Simulation summary

1. ordered MoAs0.5P0.5 (Pmc2_1, No. 26): DFT (r2SCAN) B_0 185 GPa